Calculated properties

[SOGGA11] wurtzite-stannite Cu2MgSiS4, point defect Lu_Mg, 1 out of 4 (remark: doubtful: the moment doesn't fit the electron count, so bands are partly filled on this k-mesh): total magnetic moment per cell = 0.629 Bohr magnetons, maximum local spin moment = 0.107 Bohr magnetons
[DFT-HSE06] BaCrS3 (P63/mmc), Yb substituting for Ba, 16.7% Yb (remark: 4f moments left out): total magnetic moment per cell = 13.24 Bohr magnetons, maximum local spin moment = 2.542 Bohr magnetons
[DFT-PBEsol] indium aluminum phosphide InAl2P3 (P3m1), neutral point defect Va_P (site 4 of 6), simulation box of 48 atoms (remark: doubtful: the moment doesn't fit the electron count, so bands are partly filled on this k-mesh): total magnetic moment per cell = 0.556 Bohr magnetons, maximum local spin moment = 0.047 Bohr magnetons
[r2SCAN+D3(BJ)] strontium metavanadate (SrV2O6) (C2/m), point defect Y_Sr, 1 out of 6: total magnetic moment per cell = 1 Bohr magnetons, maximum local spin moment = 0.173 Bohr magnetons